Formula; Space group; Method; Result
Sr2Ir3AuGa4; P-4m2; r2SCAN meta-GGA; "plasma frequency 3.86 eV; rms Fermi velocity 5.01 ×10⁵ m/s; resistivity times mean free path 17.1 ×10⁻¹⁶ Ω m²; lowest plasma frequency 3.30 eV; highest plasma frequency 4.11 eV; resistivity times mean free path along best axis 14.6 ×10⁻¹⁶ Ω m²"
Cs2Ag2CaBr6; C2/m; HSE06 hybrid DFT; theoretical band gap 3.78 eV
CaH2At2; C2/m; r2SCAN shifted to the HSE06 gap+SOC; "refractive index at long wavelengths 1.95; electronic permittivity 3.82; refractive index at 589 nm 2.04; birefringence at long wavelengths 0.079; birefringence at 589 nm 0.103; Abbe number 14"
Zr3Ti3SiAs2; P-62m; r2SCAN meta-GGA; states at the Fermi level 0.33 per eV per atom
NaLiZnP2O7; C2221; r2SCAN meta-GGA; "electron mass (along b) 0.49 m_e; electron mass (along a) 0.51 m_e; electron mass (along c) 0.55 m_e"
Hg2SeS; P-4m2; r2SCAN+rVV10; "reflectance (450 nm) 31 %; reflectance (550 nm) 31 %; reflectance (633 nm) 28 %; reflectance (650 nm) 28 %"
ZnMnSnO4; P4_122; r2SCAN+U; "electron density of states mass 0.28 m_e; effective density of conduction states at 300 K 3.6e+18 per cm³; distance to the next conduction band of its spin 2.48 eV; hole mass 45 m_e; hole density of states mass 36 m_e; effective density of valence states at 300 K 5.5e+21 per cm³"
Mn3Ni4Al; I4/mmm; r2SCAN meta-GGA; "width of hyperbolic range 0.00 eV; mean interband ε2 from 800 to 2500 nm 15"